With DFT (PBEsol), we obtain for RuSi (space group Pm-3m) (in shear on (112) along [-1-11], other stresses relaxed) (remark: not checked against measurements; in r2SCAN an instability sets in before the peak) an engineering shear strain at the peak stress of 19.2 %. Calculations on cubic ruthenium (space group Fm-3m) (under (001)[100] shear, all other stress components relaxed) with DFT (PBEsol) (remark: not checked against measurements; in r2SCAN an instability sets in before the peak) yield an engineering shear strain at the peak stress of 21.9 %. Calculations on hexagonal cobalt (space group P63/mmc) (under (0001)[2-1-10] shear, all other stress components relaxed) with RPBE (remark: not checked against measurements; in PBEsol an instability sets in before the peak) yield an engineering shear strain at the peak stress of 14 %.